Computed values

Crystal  Symmetry  System  Functional  Remark  Result
Ag$_{2}$BeSiTe$_{4}$  I$\bar{4}$2m, no. 121  -  r2SCAN+rVV10  -  E$_{f}$ -0.11 eV/atom
LiTmW$_{2}$O$_{8}$  P2/c, no. 13  spin-restricted  r2SCAN  -  bulk modulus B 102 GPa
Ba$_{3}$In$_{2}$WO$_{9}$  P$\bar{3}$m1, no. 164  -  HSE06  -  electron complexity factor (HSE06) 4.4; minimum eigenvalue of the electron effective mass tensor at the HSE06 level 2.00 m₀; HSE06 electron effective mass along the heaviest direction 39.2 m₀; smallest HSE06-calculated vertical energy difference between the electron band and the next band near the CB edge 0.14 eV; assured n-type complexity factor calculated with the HSE06 hybrid functional 0.6; assured electron density-of-states effective mass (HSE06) 3.12 m₀
(131) BaGa$_{2}$B$_{2}$O$_{7}$ surface  Cmcm, no. 63  -  r2SCAN  -  surface energy γ 1.03 J m-2
(105) Gd$_{5}$Ni$_{2}$Bi surface  I4/mcm, no. 140  -  r2SCAN  -  surface energy γ 0.90 J m-2
tetragonal PtO  -  Br interstitial defect  r2SCAN  with the framework broken  E$_{b}$ of one added Br atom -3.81 eV
MnFeGa  P6$_{3}$/mmc, no. 194  -  r2SCAN  -  average vacancy-set energy 0.94 eV
KGeO(AsO$_{4}$)  Cmce, no. 64  -  r2SCAN  -  calculated density 4.55 g/cm3; cohesive energy of the solid 4.43 eV/atom